DFT results

Crystal	Space group	Case	expt.	Functional	Remark	Result
In₂GaAlP₄	P3m1	at p = 2 GPa	Al0.25Ga0.25In0.5P (alloy, F-43m) at ambient pressure: band gap 2.25 eV (disordered alloy, at direct-indirect crossover composition)	DD-r²SCANH	-	theoretical bandgap 1.80 eV
InSbS₄	P2/m	-1.5% uniaxial deformation along [010], cell otherwise fixed	-	rVV10	doubtful: it relaxed to a cell whose proportions differ from the given one's by over 8%	theoretical minimum direct band gap 0.426 eV
Sc₃Te₂Se	P3̄m1	-	-	r²SCAN	-	density of electronic states g(E) within roughly 0.2 eV on either side of the Fermi level 0.757 states/eV per atom
ScInSb₂Te₆	R3m	lattice parameters set to ScBiSb₂Te₆ values	-	r²SCAN+rVV10	-	density of electronic states g(E) within roughly 0.2 eV on either side of the Fermi level 0.137 states/eV per atom
RbKO	R3̄m	-	-	GGA-PBEsol	-	directionally averaged long-wavelength refractive index 1.844
Ag2CdGeSeTe3	Cm	+2% uniaxial strain along [100]	-	r²SCAN	-	atomic volume 30.9 Å³ per atom
Ti2C	Fd-3m	-	-	HSE	-	theoretical bandgap 0.00 eV
InTlAl₃Sb₅	Imm2	-	-	GGA-PBEsol	-	formation energy from the elements -0.04 eV per atom
ScIn₂N₃	Cmc2₁	-	-	DFT-LDA	doubtful: it includes the strain energy of another functional's geometry	formation energy from the elements -0.76 eV per atom
PdCu2	C2/m	-1.2% uniaxial strain along [100]	-	HSE	-	density of electronic states g(E) within roughly 0.2 eV on either side of the Fermi level 0.202 states/eV per atom; energy difference ΔE with respect to the unstrained lattice 0.429 meV atom⁻¹; σ (uniaxial, tension positive) -0.718 GPa
LaAuO₂	R3̄m	at p = 12 GPa	-	GGA-PBEsol	without LO-TO splitting	highest Γ-point phonon frequency 708 cm⁻¹
Sn₄Zn₂SeTe₅	P3m1	-	-	GGA-PBEsol	-	lowest optical-branch frequency at the BZ center (negative for an imaginary mode) -28.82 cm⁻¹